Simulation summary

crystal; case; functional; remark; result
(11-20) face of 4H-SiC, initially bare, after uptake of 18.6 Cl per square nanometre; reaction 1/2 Cl2(g) → Cl(surface), A = 1.07 nm² per surface cell; rev-vdW-DF2//r2SCAN+rVV10; "r2SCAN+rVV10 missed its lab check on metals; a rebuilt layer, which a real surface needn't reach"; "mean reaction energy between zero coverage and this coverage -1.45 eV; mean energy change of the reaction on going from 14.9 nm⁻² to this coverage -0.18 eV"
initially bare Ir(100), after adsorbing 10.2 O per nm²; reaction 1/2 O2(g) → O(surface), 1.18 nm² cell; r2SCAN+rVV10; "this method missed its lab check; a rebuilt layer, which a real surface needn't reach"; "mean reaction energy between zero coverage and this coverage -1.91 eV; mean energy change of the reaction on going from 6.8 nm⁻² to this coverage -1.31 eV"